DFT results

YCuOS (P4/nmm) by PBEsol => directionally averaged long-wavelength refractive index 2.731
LiBeP (R-3m) by PBEsol => directionally averaged long-wavelength refractive index 2.798, n_e − n_o -0.095
HfSn2GeO8 (C2/m) by PBEsol => directionally averaged long-wavelength refractive index 2.144
RbKCa2As2 (P4mm) by PBEsol => directionally averaged long-wavelength refractive index 2.443
CaMgTe2 (R-3m) by PBEsol => directionally averaged long-wavelength refractive index 2.770, n_e − n_o 0.013
Tl2HSBr (P4mm), on the lattice of Tl2HSI by LDA (remark: doubtful) => directionally averaged long-wavelength refractive index 2.549
Cs3RbPd2Se4 (C2) by r2SCAN => directionally averaged long-wavelength refractive index 2.403
KAlSe2 (I4/mcm) by PBEsol => directionally averaged long-wavelength refractive index 2.260, n_e − n_o 0.215
CaPdO3 (R-3) by PBEsol => directionally averaged long-wavelength refractive index 2.603
Y2ScAlO6 (R-3) by PBEsol => directionally averaged long-wavelength refractive index 2.123, n_e − n_o -0.128
AuCuAl2O4 (P-6m2) by PBEsol => directionally averaged long-wavelength refractive index 2.701
beryllium selenate (I-4) by PBEsol => directionally averaged long-wavelength refractive index 1.681, n_e − n_o 0.030 [experimental value: BeSeO4 (phase not stated): refractive index = 1.542 (at 589 nm, only one index listed)]
YGaO2S (P4mm) by PBEsol => directionally averaged long-wavelength refractive index 2.260
Ca2CuO2Br (R-3m) by PBEsol => directionally averaged long-wavelength refractive index 2.043, n_e − n_o -0.082
Ag2CuTaTe4 (P-42m) by PBEsol => directionally averaged long-wavelength refractive index 2.881
MgO (P42/mnm) by PBEsol => directionally averaged long-wavelength refractive index 1.716, n_e − n_o -0.018 [experimental value: MgO (fcc, Fm-3m): refractive index = 1.736 (at 589 nm)]
YSi2NbO8 (I-4) by PBEsol => directionally averaged long-wavelength refractive index 2.224, n_e − n_o -0.053
Mg4Zn4S7Se (P3m1) by PBEsol => directionally averaged long-wavelength refractive index 2.275
Lu2YAlO6 (R-3) by PBEsol => directionally averaged long-wavelength refractive index 2.053, n_e − n_o -0.159
CaPdSb2O6 (R3) by r2SCAN => directionally averaged long-wavelength refractive index 2.303
AgAlSiTe4 (I-4) by PBEsol => directionally averaged long-wavelength refractive index 3.277
BaPbTe2 (R-3m) by PBEsol => directionally averaged long-wavelength refractive index 3.225
Cs2Li2SeTe (P4mm) by PBEsol => directionally averaged long-wavelength refractive index 2.182, n_e − n_o -0.092
LaAuS2 (Pnnm) by PBEsol => directionally averaged long-wavelength refractive index 2.852